zinc blende CuCl | r2SCAN | average electron effective mass 0.27 m_0 [lab value: electron mass = 0.42 m_e (zinc blende)]
SnZnSe2 [R-3m] | PBE | volume per atom 23.8 Å3/atom